Computed values

the gas-phase dissociation SnMe3(NSi2H6) → SnMe3 + NSi2H6 was studied in CCSD(T)//ωB97X-D3(BJ) (remark: not checked against measurements), where its BDE(0 K) equals 3.91 eV.
Within RPBE on r²SCAN geometries, Fe migration by the interstitial mechanism in MoP (P-6m2) is found to have a local magnetic moment on Fe in the transition state of 1.00 Bohr magnetons.
Within r²SCAN with semicore states, an O atom (bonded to 2 Ga and 1 Zn at 1.84 to 2.03 Å) in amorphous indium gallium zinc oxide with an atomic ratio of In:Ga:Zn = 1:4:1 (defect-free, quenched sample 8) (remark: such values missed their lab check; a learned potential made the glass) is found to have a ¹⁷O quadrupolar coupling constant C_Q of 3.76 MHz.
Within binary-encounter-Bethe (BEB) theory on G0W0 levels//ωB97X-D3(BJ), gaseous SnF4(NHMe2) (name: (dimethylamine)tetrafluorotin) (remark: not checked against measurements) is found to have a total EI cross section (15 eV) of 0.305 Å², a total EI cross section (20 eV) of 3.01 Å², a total EI cross section (30 eV) of 8.00 Å², a total EI cross section (50 eV) of 13.1 Å², a total EI cross section (70 eV) of 14.9 Å² and a total EI cross section (100 eV) of 15.4 Å².
Within RPBE on rescaled r²SCAN geometries, a self-supporting film (orientation (11-20), thickness 0.43 nm) of IrAl$_{3}$ (No. 194) (2 atomic layers, 300 K, current along [1-100]) (remark: not checked against measurements) is found to have a ballistic conductance per width G/W at -0.2 eV relative to the Fermi level of 2.69 G₀/nm, a ballistic conductance per width G/W at -0.1 eV relative to the Fermi level of 2.28 G₀/nm, a ballistic conductance per width G/W at +0.1 eV relative to the Fermi level of 3.72 G₀/nm and a ballistic conductance per width G/W at +0.2 eV relative to the Fermi level of 3.24 G₀/nm.
Within r²SCAN+rVV10, a shorted capacitor of wurtzite Ga0.67Sc0.33N (0001) between Ta-ended TaC(111) electrodes (8 cation planes thick, ordered alloy with zigzag chains of the rarer cation, rock-salt TaC strained to fit the film, abrupt single-domain model, planes counted from the interface that the polarization points away from) (remark: not checked against measurements) is found to have an out-of-plane polar displacement of cations relative to anions in cation layer 7 of 0.56 Å and an out-of-plane polar displacement of cations relative to anions in cation layer 8 of 0.53 Å.
Within HSE06 ΔSCF on r²SCAN+rVV10 geometries, a Zr atom (in C7H12NOZr; bonded to O, N and 5 C, and to 2 O of the surface) of the adsorbed product of the step O-Zr(C5H5)(NMe2)2* + H2O → O-Zr(C5H5)(NMe2)(OH)* + HNMe2 (earlier: ZrCp(NMe2)3 binds at O-H and loses NMe2 as HNMe2) on hydroxylated monoclinic HfO2(-111), with 2.3 terminal OH and 2.3 bridging OH per nm² (coverage 0.76 per nm²) (remark: not checked against measurements; the product may have lower forms; less sure for a transition metal in a compound) is found to have a ΔE$_{B}$(Zr 3d5/2) referenced to Zr bonded to 3 N and 5 C in gas-phase CpZr(NMe2)3 of 0.90 eV.
Within r²SCAN+rVV10//rev-vdW-DF2, the elementary step MoO$_{2}$Br$_{2}$* + H* ⟶ MoO$_{2}$Br* + HBr* on H-precovered Mo(321) at 10.8 H per nm² (1.11 nm² cell) (remark: the same calculation in rev-vdW-DF2 missed its lab check on clean surfaces' barriers; it may split as it lands; a ligand has nearly left the adsorbed molecule; the layer rearranges into a higher form than its reference, and a lower one may exist; close to its periodic image, so may depend on the cell's size; the path's real top is probably higher; only an estimate, as no saddle converged) is found to have an activation energy E$_{a}$ (reference: reactants adsorbed separately) of 2.19 eV.